Computed values

Calculations on a sheet of S8Sn3V in P-3m1 (1-layer) with PBE+D3(BJ) yield a theoretical band gap of 0.00 eV.
With revPBE, we obtain for a (0001) film of Ag3Au (approximately 7 Å thick) (remark: doubtful) a density of states within about 0.2 eV of the Fermi level of 0.463 states/eV per atom.